Simulation summary

According to r²SCAN, CaMgBeP2 (space group No. 156) has a density of 2.37 g/cm³ and a cohesive energy of 3.77 eV/atom. At the GGA-PBE level, CoV2O6 (space group No. 12) shows a density of 3.56 g/cm³, an energy above competing phases of 17 meV/atom and a cohesive energy of 5.82 eV/atom. At the r²SCAN+U level, MnSiO3 (space group No. 62) shows a density of 5.04 g/cm³ and an energy above competing phases of 203 meV/atom. As measured, MnSiO3 (rhodonite, P-1) has a density of 3.726 g/cm³. At the r²SCAN level, AgAlSiTe4 (space group No. 82) shows a density of 5.11 g/cm³, an energy above competing phases of 41 meV/atom and a cohesive energy of 3.14 eV/atom. According to r²SCAN+U, Fe2F7 (space group No. 139) has a density of 3.55 g/cm³. At the r²SCAN+rVV10 level, ZnAlSbTe (space group No. 31) shows a density of 4.95 g/cm³, an energy above competing phases of 9 meV/atom and a cohesive energy of 3.06 eV/atom. At the r²SCAN level, Na2V2B2O9 (space group No. 148) shows a density of 2.66 g/cm³ and a cohesive energy of 5.65 eV/atom. According to r²SCAN+rVV10, HfS2 (space group P63mc) has a density of 5.93 g/cm³, an energy above competing phases of -83 meV/atom and a cohesive energy of 6.08 eV/atom. In the lab, HfS2 (P-3m1) shows a density of 6.03 g/cm³. At the r²SCAN level, KAgF3 (space group No. 167) shows a density of 4.27 g/cm³, an energy above competing phases of -24 meV/atom, a cohesive energy of 3.31 eV/atom and a states at Fermi level of 0.29 per eV per atom. According to r²SCAN, LiCuBe4 (space group No. 216) has a density of 3.23 g/cm³, an energy above competing phases of 9 meV/atom, a cohesive energy of 3.51 eV/atom and a states at Fermi level of 0.16 per eV per atom. At the r²SCAN level, MoN (space group P63/mmc) (no spin) shows a density of 9.14 g/cm³, a cohesive energy of 5.71 eV/atom and a states at Fermi level of 0.347 per eV per atom. Measurements on MoN (hexagonal) find a density of 9.2 g/cm³ (298 K). According to r²SCAN+U, Ca5Mn4O10 (space group No. 5) has a density of 3.95 g/cm³ and an energy above competing phases of 49 meV/atom.